Relaxed structures from a DFT study of Cu at the Σ19 (331)[1-10] symmetric tilt grain boundary in fcc Al

They can include metastable forms and reference structures, such as a clean host or a free molecule. Learned potentials proposed many of the starting structures, and made any amorphous part.

A slab (Al149Cu), relaxed in r2SCAN with the first 25 atoms held:
150
Lattice="7.0616 -6.1562 0 7.0616 6.1562 0 0 0 39.69" pbc="T T F"
Al 4.233 -3.184 18.348
Al 7.058 -3.184 18.348
Al 9.883 -3.184 18.348
Al 5.646 2.972 18.348
Al 8.47 2.972 18.348
Al 1.409 0.672 19.01
Al 4.233 0.672 19.01
Al 7.058 0.672 19.01
Al 9.883 0.672 19.01
Al 12.707 0.672 19.01
Al 2.821 -1.57 20.294
Al 5.645 -1.57 20.294
Al 8.471 -1.57 20.294
Al 11.295 -1.57 20.294
Al 7.058 4.586 20.294
Al 1.409 0.655 21.597
Al 4.233 0.655 21.597
Al 7.058 0.655 21.597
Al 9.883 0.655 21.597
Al 12.707 0.655 21.597
Al 4.233 -3.189 22.247
Al 7.058 -3.189 22.247
Al 9.883 -3.189 22.247
Al 5.646 2.967 22.247
Al 8.47 2.967 22.247
Al 7.068 -4.546 6.399
Al 2.831 1.609 6.398
Al 5.656 1.607 6.396
Al 8.48 1.607 6.396
Al 11.305 1.609 6.398
Al 1.421 -0.607 7.268
Al 4.245 -0.608 7.268
Al 7.07 -0.607 7.268
Al 9.895 -0.607 7.269
Al 12.719 -0.608 7.268
Al 5.653 -2.833 8.087
Al 8.478 -2.833 8.086
Al 4.241 3.322 8.085
Al 7.065 3.322 8.083
Al 9.889 3.322 8.085
Al 7.065 -5.107 9.104
Al 2.829 1.049 9.103
Al 5.653 1.05 9.102
Al 8.477 1.05 9.102
Al 11.302 1.05 9.103
Al 1.415 -1.228 9.992
Al 4.24 -1.227 9.992
Al 7.065 -1.227 9.992
Al 9.89 -1.227 9.992
Al 5.653 4.928 9.992
Al 5.65 -3.49 10.877
Al 8.476 -3.49 10.877
Al 4.238 2.666 10.877
Al 7.063 2.666 10.876
Al 9.887 2.667 10.876
Al 7.063 -5.776 11.834
Al 2.826 0.381 11.834
Al 5.65 0.382 11.834
Al 8.475 0.382 11.834
Al 11.3 0.381 11.834
Al 4.232 -1.892 12.752
Al 7.057 -1.892 12.752
Al 9.882 -1.892 12.752
Al 5.645 4.264 12.753
Al 8.47 4.264 12.752
Al 5.645 -4.156 13.65
Al 8.471 -4.156 13.65
Al 4.233 2.001 13.65
Al 7.058 2.001 13.649
Al 9.883 2.001 13.65
Al 2.819 -0.278 14.583
Al 5.645 -0.278 14.582
Al 8.469 -0.277 14.583
Al 11.294 -0.278 14.583
Al 7.057 5.878 14.584
Al 4.228 -2.547 15.513
Al 7.053 -2.547 15.514
Al 9.878 -2.547 15.514
Al 5.641 3.608 15.514
Al 8.465 3.608 15.514
Al 5.642 -4.8 16.369
Al 8.466 -4.801 16.369
Al 4.23 1.355 16.369
Al 7.054 1.355 16.369
Al 9.879 1.355 16.37
Al 2.817 -0.966 17.335
Al 5.642 -0.966 17.334
Al 8.468 -0.965 17.334
Al 11.292 -0.966 17.335
Al 7.054 5.19 17.333
Al 2.827 -0.984 23.278
Al 5.652 -0.983 23.277
Al 8.475 -0.984 23.277
Al 11.299 -0.984 23.277
Al 7.063 5.17 23.275
Al 5.656 -4.829 24.232
Al 8.481 -4.828 24.231
Al 4.247 1.326 24.233
Al 7.068 1.321 24.242
Al 9.889 1.325 24.234
Al 4.246 -2.583 25.093
Al 7.072 -2.583 25.098
Al 9.898 -2.582 25.09
Al 5.66 3.575 25.093
Al 8.483 3.574 25.094
Al 2.837 -0.31 26.021
Al 5.666 -0.321 26.034
Al 8.486 -0.322 26.034
Al 11.315 -0.31 26.019
Al 7.075 5.849 26.023
Al 5.669 -4.192 26.963
Al 8.49 -4.19 26.964
Al 4.258 1.949 26.96
Al 7.079 1.952 26.962
Al 9.901 1.95 26.956
Al 4.251 -1.927 27.838
Al 9.919 -1.931 27.838
Al 5.673 4.234 27.844
Al 8.496 4.234 27.844
Al 7.085 -1.911 27.892
Al 7.087 -5.799 28.806
Al 5.696 0.335 28.815
Al 8.475 0.332 28.819
Al 11.315 0.35 28.808
Al 2.859 0.352 28.808
Al 5.697 -3.522 29.693
Al 8.487 -3.521 29.693
Al 4.26 2.609 29.692
Al 7.092 2.626 29.686
Al 9.921 2.608 29.693
Cu 7.096 -1.283 30.517
Al 1.458 -1.271 30.576
Al 4.322 -1.276 30.567
Al 9.869 -1.275 30.568
Al 5.672 4.885 30.576
Al 7.091 -5.17 31.593
Al 2.856 1.001 31.583
Al 5.695 0.973 31.557
Al 8.488 0.972 31.553
Al 11.329 1.003 31.585
Al 5.716 -2.915 32.369
Al 8.486 -2.919 32.374
Al 4.267 3.215 32.4
Al 7.101 3.201 32.407
Al 9.934 3.215 32.401
Al 7.097 -0.731 33.177
Al 1.457 -0.738 33.276
Al 4.276 -0.718 33.261
Al 9.919 -0.717 33.258
Al 12.74 -0.739 33.276

A slab (Al149Cu), relaxed in r2SCAN with the first 25 atoms held:
150
Lattice="7.0616 -6.1562 0 7.0616 6.1562 0 0 0 39.69" pbc="T T F"
Al 4.233 -3.184 18.348
Al 7.058 -3.184 18.348
Al 9.883 -3.184 18.348
Al 5.646 2.972 18.348
Al 8.47 2.972 18.348
Al 1.409 0.672 19.01
Al 4.233 0.672 19.01
Al 7.058 0.672 19.01
Al 9.883 0.672 19.01
Al 12.707 0.672 19.01
Al 2.821 -1.57 20.294
Al 5.645 -1.57 20.294
Al 8.471 -1.57 20.294
Al 11.295 -1.57 20.294
Al 7.058 4.586 20.294
Al 1.409 0.655 21.597
Al 4.233 0.655 21.597
Al 7.058 0.655 21.597
Al 9.883 0.655 21.597
Al 12.707 0.655 21.597
Al 4.233 -3.189 22.247
Al 7.058 -3.189 22.247
Al 9.883 -3.189 22.247
Al 5.646 2.967 22.247
Al 8.47 2.967 22.247
Al 7.068 -4.545 6.403
Al 2.831 1.608 6.401
Al 5.655 1.606 6.398
Al 8.48 1.607 6.399
Al 11.304 1.61 6.401
Al 1.42 -0.609 7.269
Al 4.244 -0.608 7.269
Al 7.069 -0.607 7.27
Al 9.895 -0.607 7.27
Al 12.719 -0.608 7.27
Al 5.652 -2.832 8.089
Al 8.477 -2.833 8.088
Al 4.241 3.322 8.085
Al 7.065 3.321 8.084
Al 9.889 3.323 8.086
Al 7.065 -5.108 9.107
Al 2.828 1.048 9.105
Al 5.652 1.049 9.104
Al 8.476 1.05 9.104
Al 11.301 1.049 9.105
Al 1.415 -1.229 9.993
Al 4.239 -1.228 9.994
Al 7.064 -1.227 9.995
Al 9.889 -1.228 9.994
Al 5.652 4.927 9.992
Al 5.649 -3.49 10.879
Al 8.475 -3.491 10.878
Al 4.238 2.665 10.877
Al 7.062 2.666 10.877
Al 9.886 2.666 10.878
Al 7.063 -5.777 11.836
Al 2.825 0.381 11.836
Al 5.65 0.382 11.836
Al 8.475 0.382 11.836
Al 11.3 0.38 11.836
Al 4.232 -1.892 12.753
Al 7.057 -1.892 12.753
Al 9.882 -1.892 12.753
Al 5.645 4.264 12.754
Al 8.469 4.264 12.754
Al 5.646 -4.156 13.65
Al 8.47 -4.156 13.65
Al 4.233 2 13.651
Al 7.057 2.001 13.65
Al 9.882 2 13.65
Al 2.82 -0.278 14.584
Al 5.644 -0.278 14.583
Al 8.469 -0.278 14.583
Al 11.294 -0.278 14.584
Al 7.057 5.878 14.585
Al 4.228 -2.548 15.515
Al 7.053 -2.547 15.515
Al 9.878 -2.547 15.515
Al 5.64 3.608 15.515
Al 8.465 3.608 15.515
Al 5.642 -4.801 16.369
Al 8.467 -4.801 16.37
Al 4.23 1.355 16.37
Al 7.054 1.356 16.37
Al 9.879 1.355 16.37
Al 2.818 -0.966 17.335
Al 5.642 -0.966 17.336
Al 8.467 -0.965 17.335
Al 11.292 -0.966 17.335
Al 7.055 5.19 17.335
Al 2.824 -0.983 23.278
Al 5.649 -0.981 23.277
Al 8.475 -0.982 23.276
Al 11.302 -0.984 23.277
Al 7.062 5.172 23.276
Al 5.651 -4.826 24.232
Al 8.476 -4.827 24.232
Al 4.242 1.33 24.234
Al 7.066 1.328 24.238
Al 9.888 1.331 24.234
Al 4.243 -2.579 25.093
Al 7.069 -2.579 25.088
Al 9.896 -2.578 25.093
Al 5.657 3.579 25.095
Al 8.479 3.579 25.096
Al 2.833 -0.309 26.026
Al 5.658 -0.311 26.03
Al 8.485 -0.311 26.029
Al 11.31 -0.308 26.025
Al 7.071 5.85 26.027
Al 5.661 -4.193 26.96
Al 8.487 -4.193 26.961
Al 4.25 1.961 26.958
Al 7.075 1.959 26.961
Al 9.899 1.961 26.956
Al 4.251 -1.928 27.848
Al 7.079 -1.928 27.836
Al 9.906 -1.929 27.85
Al 5.67 4.23 27.851
Al 8.487 4.231 27.851
Al 7.08 -5.801 28.809
Al 2.84 0.355 28.81
Al 5.661 0.357 28.81
Al 8.498 0.357 28.809
Al 11.319 0.353 28.809
Al 5.665 -3.541 29.704
Al 8.504 -3.541 29.704
Al 4.27 2.613 29.709
Al 7.084 2.612 29.717
Al 9.896 2.612 29.711
Al 7.088 -1.274 30.518
Al 4.245 -1.264 30.571
Al 9.93 -1.264 30.571
Al 5.681 4.9 30.584
Al 8.493 4.899 30.583
Al 7.084 -5.145 31.617
Al 2.859 1.007 31.62
Al 11.307 1.006 31.618
Al 5.696 0.983 31.663
Al 8.469 0.98 31.665
Al 5.695 -2.9 32.426
Al 8.487 -2.898 32.428
Al 4.261 3.242 32.419
Al 9.919 3.242 32.418
Al 7.09 3.255 32.43
Cu 7.083 -0.816 32.921
Al 1.458 -0.708 33.295
Al 4.319 -0.727 33.279
Al 9.859 -0.724 33.282
Al 12.721 -0.706 33.297

A slab (Al149Cu), relaxed in r2SCAN with the first 25 atoms held:
150
Lattice="7.0616 -6.1562 0 7.0616 6.1562 0 0 0 39.69" pbc="T T F"
Al 4.233 -3.184 18.348
Al 7.058 -3.184 18.348
Al 9.883 -3.184 18.348
Al 5.646 2.972 18.348
Al 8.47 2.972 18.348
Al 1.409 0.672 19.01
Al 4.233 0.672 19.01
Al 7.058 0.672 19.01
Al 9.883 0.672 19.01
Al 12.707 0.672 19.01
Al 2.821 -1.57 20.294
Al 5.645 -1.57 20.294
Al 8.471 -1.57 20.294
Al 11.295 -1.57 20.294
Al 7.058 4.586 20.294
Al 1.409 0.655 21.597
Al 4.233 0.655 21.597
Al 7.058 0.655 21.597
Al 9.883 0.655 21.597
Al 12.707 0.655 21.597
Al 4.233 -3.189 22.247
Al 7.058 -3.189 22.247
Al 9.883 -3.189 22.247
Al 5.646 2.967 22.247
Al 8.47 2.967 22.247
Al 7.067 -4.544 6.399
Al 2.83 1.612 6.399
Al 5.654 1.611 6.399
Al 8.48 1.61 6.399
Al 11.305 1.611 6.399
Al 1.42 -0.605 7.268
Al 4.244 -0.605 7.27
Al 7.069 -0.604 7.271
Al 9.894 -0.605 7.269
Al 12.718 -0.605 7.268
Al 5.652 -2.831 8.086
Al 8.476 -2.83 8.086
Al 4.24 3.325 8.086
Al 7.065 3.325 8.085
Al 9.889 3.325 8.085
Al 7.065 -5.104 9.104
Al 2.828 1.052 9.104
Al 5.652 1.052 9.105
Al 8.477 1.052 9.105
Al 11.301 1.052 9.104
Al 1.415 -1.226 9.992
Al 4.239 -1.226 9.993
Al 7.064 -1.226 9.994
Al 9.889 -1.226 9.993
Al 12.714 -1.226 9.992
Al 5.649 -3.488 10.878
Al 8.474 -3.488 10.878
Al 4.237 2.668 10.878
Al 7.062 2.669 10.878
Al 9.887 2.669 10.877
Al 7.062 -5.773 11.835
Al 2.825 0.382 11.835
Al 5.65 0.383 11.836
Al 8.475 0.383 11.836
Al 11.3 0.383 11.835
Al 4.232 -1.89 12.753
Al 7.057 -1.89 12.753
Al 9.881 -1.89 12.753
Al 5.644 4.266 12.753
Al 8.469 4.266 12.753
Al 9.883 2.002 13.65
Al 5.645 -4.154 13.65
Al 8.47 -4.155 13.65
Al 4.233 2.002 13.65
Al 7.058 2.002 13.65
Al 2.819 -0.277 14.584
Al 5.644 -0.277 14.584
Al 8.469 -0.277 14.584
Al 11.294 -0.276 14.584
Al 7.056 5.88 14.584
Al 4.228 -2.546 15.515
Al 7.053 -2.546 15.514
Al 9.878 -2.547 15.515
Al 5.641 3.609 15.515
Al 8.465 3.609 15.515
Al 5.642 -4.8 16.37
Al 8.466 -4.8 16.37
Al 4.23 1.356 16.37
Al 7.054 1.355 16.37
Al 9.88 1.356 16.37
Al 2.818 -0.965 17.334
Al 5.642 -0.966 17.335
Al 8.467 -0.965 17.335
Al 11.291 -0.965 17.335
Al 7.054 5.191 17.335
Al 2.826 -0.982 23.279
Al 5.652 -0.981 23.279
Al 8.476 -0.982 23.279
Al 11.301 -0.983 23.281
Al 7.064 5.173 23.28
Al 5.655 -4.825 24.231
Al 8.481 -4.827 24.229
Al 4.245 1.329 24.232
Al 7.068 1.33 24.233
Al 9.892 1.33 24.233
Al 4.244 -2.577 25.097
Al 7.071 -2.578 25.096
Al 9.897 -2.58 25.096
Al 5.66 3.58 25.097
Al 8.483 3.58 25.101
Al 2.838 -0.307 26.026
Al 5.663 -0.308 26.023
Al 8.488 -0.312 26.027
Al 11.314 -0.308 26.027
Al 7.076 5.851 26.029
Al 5.665 -4.197 26.953
Al 8.491 -4.199 26.954
Al 4.255 1.96 26.954
Al 7.081 1.96 26.959
Al 9.903 1.96 26.958
Al 7.08 -1.924 27.847
Al 9.911 -1.925 27.847
Al 4.256 -1.916 27.855
Al 5.675 4.237 27.854
Al 8.497 4.246 27.864
Al 7.086 -5.798 28.825
Al 11.32 0.35 28.811
Al 2.853 0.36 28.825
Al 5.676 0.35 28.812
Al 8.498 0.354 28.805
Al 5.664 -3.542 29.693
Al 8.502 -3.54 29.682
Al 4.281 2.613 29.691
Al 7.095 2.622 29.706
Al 9.914 2.622 29.706
Al 4.274 -1.26 30.598
Al 7.104 -1.273 30.569
Al 9.911 -1.274 30.569
Al 1.446 -1.248 30.602
Al 5.678 4.896 30.598
Al 7.121 -5.111 31.64
Al 2.824 1.044 31.641
Al 5.682 0.99 31.624
Al 8.503 1.014 31.601
Al 11.324 0.99 31.624
Cu 8.511 -2.858 32.125
Al 5.73 -2.933 32.404
Al 4.229 3.223 32.403
Al 7.087 3.232 32.425
Al 9.935 3.233 32.425
Al 7.149 -0.789 33.257
Al 9.869 -0.788 33.255
Al 1.449 -0.732 33.309
Al 4.295 -0.726 33.296
Al 12.726 -0.728 33.297

A slab (Al150Cu), relaxed in r2SCAN with the first 25 atoms held:
151
Lattice="7.0616 -6.1562 0 7.0616 6.1562 0 0 0 39.69" pbc="T T F"
Al 4.233 -3.184 18.348
Al 7.058 -3.184 18.348
Al 9.883 -3.184 18.348
Al 5.646 2.972 18.348
Al 8.47 2.972 18.348
Al 1.409 0.672 19.01
Al 4.233 0.672 19.01
Al 7.058 0.672 19.01
Al 9.883 0.672 19.01
Al 12.707 0.672 19.01
Al 2.821 -1.57 20.294
Al 5.645 -1.57 20.294
Al 8.471 -1.57 20.294
Al 11.295 -1.57 20.294
Al 7.058 4.586 20.294
Al 1.409 0.655 21.597
Al 4.233 0.655 21.597
Al 7.058 0.655 21.597
Al 9.883 0.655 21.597
Al 12.707 0.655 21.597
Al 4.233 -3.189 22.247
Al 7.058 -3.189 22.247
Al 9.883 -3.189 22.247
Al 5.646 2.967 22.247
Al 8.47 2.967 22.247
Cu 8.493 -2.437 6.005
Al 7.033 -4.432 6.366
Al 5.682 1.61 6.41
Al 8.481 1.606 6.393
Al 11.283 1.617 6.412
Al 2.87 1.714 6.362
Al 7.064 -0.692 7.144
Al 9.906 -0.686 7.144
Al 1.417 -0.525 7.225
Al 4.239 -0.589 7.25
Al 12.725 -0.585 7.253
Al 5.611 -2.835 8.133
Al 4.276 3.324 8.127
Al 7.083 3.347 8.067
Al 9.869 3.347 8.069
Al 8.472 -2.895 8.326
Al 7.041 -5.115 9.105
Al 2.846 1.043 9.102
Al 5.67 1.033 9.098
Al 8.476 1 9.051
Al 11.282 1.033 9.101
Al 1.413 -1.222 9.972
Al 4.229 -1.236 9.998
Al 7.049 -1.227 9.984
Al 9.903 -1.226 9.982
Al 5.659 4.921 9.998
Al 5.633 -3.505 10.892
Al 8.472 -3.516 10.949
Al 7.076 2.65 10.866
Al 9.87 2.649 10.867
Al 4.249 2.654 10.888
Al 7.059 -5.783 11.835
Al 2.824 0.373 11.833
Al 5.648 0.377 11.839
Al 8.472 0.367 11.826
Al 11.295 0.375 11.84
Al 4.225 -1.903 12.747
Al 5.648 4.255 12.746
Al 8.467 4.26 12.741
Al 7.052 -1.895 12.753
Al 9.885 -1.895 12.751
Al 7.059 1.994 13.65
Al 5.64 -4.162 13.654
Al 8.467 -4.165 13.673
Al 4.232 1.993 13.652
Al 9.877 1.993 13.65
Al 2.816 -0.286 14.584
Al 5.639 -0.282 14.582
Al 8.467 -0.283 14.579
Al 11.294 -0.281 14.583
Al 7.055 5.869 14.585
Al 4.225 -2.554 15.514
Al 7.05 -2.549 15.518
Al 9.879 -2.548 15.517
Al 5.641 3.605 15.514
Al 8.464 3.604 15.512
Al 5.639 -4.807 16.371
Al 8.464 -4.804 16.375
Al 7.052 1.348 16.369
Al 9.877 1.348 16.37
Al 4.228 1.351 16.371
Al 2.817 -0.967 17.333
Al 5.641 -0.966 17.336
Al 8.467 -0.967 17.335
Al 11.291 -0.966 17.336
Al 7.054 5.189 17.334
Al 2.826 -0.985 23.276
Al 5.651 -0.984 23.276
Al 8.475 -0.983 23.277
Al 11.3 -0.984 23.277
Al 7.063 5.173 23.276
Al 5.656 -4.826 24.232
Al 8.48 -4.826 24.231
Al 4.242 1.33 24.231
Al 7.068 1.331 24.232
Al 9.892 1.33 24.232
Al 4.246 -2.581 25.095
Al 7.071 -2.581 25.094
Al 9.895 -2.581 25.095
Al 5.658 3.576 25.095
Al 8.483 3.576 25.095
Al 2.837 -0.312 26.022
Al 5.663 -0.312 26.021
Al 8.487 -0.313 26.02
Al 11.311 -0.312 26.022
Al 7.074 5.845 26.021
Al 5.667 -4.199 26.957
Al 8.491 -4.199 26.958
Al 4.254 1.957 26.957
Al 7.079 1.958 26.956
Al 9.903 1.958 26.957
Al 4.258 -1.926 27.852
Al 7.083 -1.926 27.852
Al 9.907 -1.926 27.852
Al 5.67 4.231 27.852
Al 8.494 4.231 27.853
Al 7.085 -5.808 28.808
Al 2.847 0.348 28.807
Al 5.671 0.348 28.807
Al 8.496 0.348 28.807
Al 11.322 0.348 28.807
Al 5.678 -3.542 29.704
Al 8.502 -3.543 29.705
Al 4.265 2.615 29.704
Al 7.089 2.616 29.703
Al 9.914 2.616 29.703
Al 4.267 -1.268 30.586
Al 7.092 -1.269 30.586
Al 9.917 -1.27 30.587
Al 5.68 4.887 30.587
Al 8.504 4.888 30.587
Al 7.089 -5.158 31.603
Al 2.851 0.999 31.603
Al 5.676 1 31.602
Al 8.501 1 31.601
Al 11.326 0.999 31.603
Al 5.684 -2.931 32.429
Al 8.508 -2.933 32.431
Al 4.27 3.224 32.431
Al 7.095 3.225 32.428
Al 9.92 3.226 32.427
Al 1.444 -0.718 33.293
Al 4.268 -0.716 33.291
Al 7.094 -0.717 33.289
Al 9.918 -0.718 33.291
Al 12.743 -0.719 33.292

A slab (Al150), relaxed in r2SCAN with the first 25 atoms held:
150
Lattice="7.0616 -6.1562 0 7.0616 6.1562 0 0 0 39.69" pbc="T T F"
Al 4.233 -3.184 18.348
Al 7.058 -3.184 18.348
Al 9.883 -3.184 18.348
Al 5.646 2.972 18.348
Al 8.47 2.972 18.348
Al 1.409 0.672 19.01
Al 4.233 0.672 19.01
Al 7.058 0.672 19.01
Al 9.883 0.672 19.01
Al 12.707 0.672 19.01
Al 2.821 -1.57 20.294
Al 5.645 -1.57 20.294
Al 8.471 -1.57 20.294
Al 11.295 -1.57 20.294
Al 7.058 4.586 20.294
Al 1.409 0.655 21.597
Al 4.233 0.655 21.597
Al 7.058 0.655 21.597
Al 9.883 0.655 21.597
Al 12.707 0.655 21.597
Al 4.233 -3.189 22.247
Al 7.058 -3.189 22.247
Al 9.883 -3.189 22.247
Al 5.646 2.967 22.247
Al 8.47 2.967 22.247
Al 7.068 -4.547 6.399
Al 2.831 1.609 6.399
Al 5.655 1.609 6.399
Al 8.48 1.609 6.399
Al 11.305 1.609 6.399
Al 1.42 -0.607 7.27
Al 4.245 -0.607 7.27
Al 7.07 -0.607 7.27
Al 9.894 -0.607 7.27
Al 12.719 -0.607 7.27
Al 5.652 -2.833 8.086
Al 8.477 -2.833 8.086
Al 4.24 3.323 8.086
Al 7.065 3.323 8.086
Al 9.889 3.323 8.086
Al 7.065 -5.106 9.105
Al 2.828 1.05 9.105
Al 5.652 1.05 9.105
Al 8.477 1.05 9.105
Al 11.302 1.05 9.105
Al 1.415 -1.227 9.993
Al 4.24 -1.227 9.993
Al 7.064 -1.227 9.993
Al 9.889 -1.227 9.993
Al 12.714 -1.227 9.993
Al 5.65 -3.489 10.878
Al 8.474 -3.489 10.878
Al 4.237 2.667 10.877
Al 7.062 2.667 10.878
Al 9.887 2.667 10.878
Al 7.062 -5.775 11.836
Al 2.825 0.381 11.836
Al 5.65 0.381 11.836
Al 8.474 0.381 11.836
Al 11.299 0.381 11.836
Al 4.232 -1.891 12.753
Al 7.057 -1.891 12.753
Al 9.881 -1.891 12.753
Al 5.644 4.265 12.753
Al 8.469 4.265 12.753
Al 5.645 -4.155 13.65
Al 8.47 -4.155 13.65
Al 4.233 2.001 13.65
Al 7.057 2.001 13.65
Al 9.882 2.001 13.65
Al 2.819 -0.277 14.584
Al 5.644 -0.277 14.584
Al 8.468 -0.277 14.584
Al 11.293 -0.277 14.584
Al 7.056 5.879 14.584
Al 4.228 -2.547 15.515
Al 7.052 -2.547 15.515
Al 9.877 -2.547 15.515
Al 5.64 3.609 15.515
Al 8.465 3.609 15.515
Al 5.641 -4.801 16.37
Al 8.466 -4.801 16.37
Al 4.229 1.355 16.37
Al 7.054 1.355 16.37
Al 9.878 1.355 16.37
Al 2.817 -0.965 17.335
Al 5.642 -0.965 17.335
Al 8.467 -0.965 17.335
Al 11.291 -0.965 17.335
Al 7.054 5.191 17.335
Al 2.826 -0.984 23.276
Al 5.651 -0.983 23.276
Al 8.476 -0.983 23.276
Al 11.3 -0.984 23.276
Al 7.063 5.173 23.276
Al 5.655 -4.827 24.231
Al 8.48 -4.827 24.231
Al 4.243 1.329 24.231
Al 7.067 1.329 24.231
Al 9.892 1.329 24.231
Al 4.246 -2.581 25.094
Al 7.071 -2.581 25.094
Al 9.896 -2.581 25.094
Al 5.659 3.575 25.094
Al 8.483 3.575 25.094
Al 2.838 -0.314 26.02
Al 5.662 -0.314 26.02
Al 8.487 -0.314 26.021
Al 11.312 -0.314 26.02
Al 7.075 5.843 26.021
Al 5.667 -4.2 26.956
Al 8.492 -4.2 26.956
Al 4.255 1.956 26.956
Al 7.08 1.956 26.956
Al 9.904 1.956 26.956
Al 4.259 -1.927 27.851
Al 7.083 -1.927 27.85
Al 9.908 -1.927 27.851
Al 5.671 4.229 27.851
Al 8.496 4.229 27.851
Al 7.086 -5.81 28.805
Al 2.849 0.346 28.805
Al 5.673 0.346 28.806
Al 8.498 0.346 28.806
Al 11.323 0.346 28.805
Al 5.679 -3.543 29.703
Al 8.503 -3.543 29.703
Al 4.266 2.613 29.703
Al 7.091 2.613 29.703
Al 9.916 2.613 29.703
Al 4.269 -1.271 30.584
Al 7.094 -1.271 30.584
Al 9.918 -1.271 30.584
Al 5.681 4.885 30.584
Al 8.506 4.885 30.584
Al 7.09 -5.159 31.6
Al 2.853 0.997 31.599
Al 5.678 0.997 31.6
Al 8.503 0.997 31.601
Al 11.327 0.997 31.6
Al 5.685 -2.934 32.427
Al 8.51 -2.934 32.428
Al 4.272 3.222 32.427
Al 7.097 3.223 32.427
Al 9.922 3.222 32.427
Al 1.447 -0.719 33.287
Al 4.271 -0.72 33.287
Al 7.095 -0.72 33.286
Al 9.92 -0.72 33.287
Al 12.745 -0.719 33.287
